{"formula": "orthorhombic Ti2WCuAl8", "sg": "Amm2", "case": "Fe replacing Al (next to 8 Al, 1 Cu, 2 Ti and 1 W), substituted fraction x = 1/24", "xc": "SOGGA11", "electronic DOS in a window of about ±0.4 eV centered on the Fermi energy [states/eV per atom]": 0.448, "DOS spin polarization near E_F [%]": -6.96, "net magnetic moment of the simulation cell (spin only) [μ_B]": 1.435, "largest atomic spin magnetic moment [μ_B]": 1.464}
{"formula": "hexagonal Ca5Bi3O12", "sg": "P-62m", "case": "neutral vacant Ca site (9-fold site), supercell size: 40 atoms", "xc": "HSE", "electronic DOS in a window of about ±0.4 eV centered on the Fermi energy [states/eV per atom]": 0.000}
{"formula": "cubic ScZrZn2", "sg": "Fm-3m", "case": "neutral Zn on the Sc site, supercell size: 32 atoms", "xc": "r2SCAN+SOC", "electronic DOS in a window of about ±0.4 eV centered on the Fermi energy [states/eV per atom]": 0.707}
{"formula": "orthorhombic PtSi", "case": "Mg replacing Si, substituted fraction x = 1/16", "xc": "GGA-PBEsol", "electronic DOS in a window of about ±0.4 eV centered on the Fermi energy [states/eV per atom]": 0.223}
{"formula": "orthorhombic CaCu2O3", "sg": "Pmmn", "case": "Pd replacing Ca, substituted fraction x = 1/8", "xc": "r2SCAN+rVV10", "electronic DOS in a window of about ±0.4 eV centered on the Fermi energy [states/eV per atom]": 0.311}
{"formula": "tetragonal Ca2PdZn4Si3", "sg": "P-4m2", "xc": "HSE", "electronic DOS in a window of about ±0.4 eV centered on the Fermi energy [states/eV per atom]": 0.251}
{"formula": "cubic CuSbTe", "sg": "P213", "case": "Br replacing Te, substituted fraction x = 1/8", "xc": "HSE", "electronic DOS in a window of about ±0.4 eV centered on the Fermi energy [states/eV per atom]": 0.449}
{"formula": "trigonal Ge4Si5C3", "sg": "P3m1", "xc": "r²SCAN", "electronic DOS in a window of about ±0.4 eV centered on the Fermi energy [states/eV per atom]": 0.146}
{"formula": "YPo", "sg": "Fm-3m", "case": "neutral Y-on-Po antisite, 32-atom cell", "xc": "r²SCAN", "electronic DOS in a window of about ±0.4 eV centered on the Fermi energy [states/eV per atom]": 0.709}
{"formula": "Sc5Si3", "sg": "P63/mcm", "case": "Rh substituting for Sc (8-fold site), 1 in 20", "xc": "OFR2", "electronic DOS in a window of about ±0.4 eV centered on the Fermi energy [states/eV per atom]": 0.643}
{"formula": "Au4Ag7", "sg": "P-6m2", "case": "Cd substituting for Au (11-fold site), 1 in 16", "xc": "r²SCAN", "electronic DOS in a window of about ±0.4 eV centered on the Fermi energy [states/eV per atom]": 0.277}
{"formula": "tetragonal Ag15In4Bi", "sg": "P4/mmm", "xc": "r²SCAN", "remark": "doubtful", "electronic DOS in a window of about ±0.4 eV centered on the Fermi energy [states/eV per atom]": 0.304}
{"formula": "trigonal HfV3Al2C2", "sg": "P3m1", "case": "neutral vacant C site (next to 3 Hf and 3 V), supercell size: 32 atoms", "xc": "r2SCAN+SOC", "electronic DOS in a window of about ±0.4 eV centered on the Fermi energy [states/eV per atom]": 0.582}
{"formula": "tetragonal Bi2O2Te", "sg": "I4/mmm", "case": "S replacing Te, substituted fraction x = 1/5", "xc": "GGA-PBEsol", "electronic DOS in a window of about ±0.4 eV centered on the Fermi energy [states/eV per atom]": 0.064}
{"formula": "Nb3Pd", "sg": "Pm-3n", "xc": "HSE", "electronic DOS in a window of about ±0.4 eV centered on the Fermi energy [states/eV per atom]": 0.837}
{"formula": "TaCu2Zn3", "sg": "P4/mmm", "case": "neutral Cu-on-Ta antisite, 24-atom cell", "xc": "GAM", "electronic DOS in a window of about ±0.4 eV centered on the Fermi energy [states/eV per atom]": 0.397}
{"formula": "Nb3Au", "sg": "Pm-3n", "case": "Ge substituting for Au, 1 in 8", "xc": "HSE", "electronic DOS in a window of about ±0.4 eV centered on the Fermi energy [states/eV per atom]": 0.887}
{"formula": "monoclinic Pd3Te3Se", "sg": "Cm", "xc": "GGA-PBEsol", "electronic DOS in a window of about ±0.4 eV centered on the Fermi energy [states/eV per atom]": 0.492, "polycrystalline shear modulus in the Voigt-Reuss-Hill approximation [GPa]": 26.42, "Hill-averaged Young's modulus [GPa]": 71.94, "Pd3Te4–Pd3Se4 mixing energy (C2/m endmembers as reference) [meV/atom]": 8.125, "ν_VRH": 0.361, "polycrystalline longitudinal elastic wave velocity v_l [km/s]": 3.781}
{"formula": "rhombohedral BaPdZnAl", "sg": "R3m", "case": "neutral Pd on the Al site, supercell size: 32 atoms", "xc": "MS1", "electronic DOS in a window of about ±0.4 eV centered on the Fermi energy [states/eV per atom]": 0.622}
{"formula": "cubic Pt7Cu", "sg": "Fm-3m", "case": "In replacing Cu, substituted fraction x = 1/4", "xc": "GGA-PBEsol", "electronic DOS in a window of about ±0.4 eV centered on the Fermi energy [states/eV per atom]": 1.079}
{"formula": "monoclinic WAl4", "sg": "Cm", "xc": "N12", "electronic DOS in a window of about ±0.4 eV centered on the Fermi energy [states/eV per atom]": 0.328}
{"formula": "orthorhombic Nb2WVS8", "sg": "Pmm2", "xc": "rVV10", "electronic DOS in a window of about ±0.4 eV centered on the Fermi energy [states/eV per atom]": 0.467, "largest atomic spin magnetic moment [μ_B]": 1.015}
{"formula": "tetragonal ZrTi5N6", "sg": "P4/mmm", "case": "neutral interstitial N, supercell size: 48 atoms", "xc": "r2SCAN+SOC", "electronic DOS in a window of about ±0.4 eV centered on the Fermi energy [states/eV per atom]": 0.386}
{"formula": "orthorhombic CaCu2As2", "sg": "Cmme", "case": "Ag replacing Cu (5-fold site), substituted fraction x = 1/12", "xc": "GGA-PBEsol", "electronic DOS in a window of about ±0.4 eV centered on the Fermi energy [states/eV per atom]": 0.268}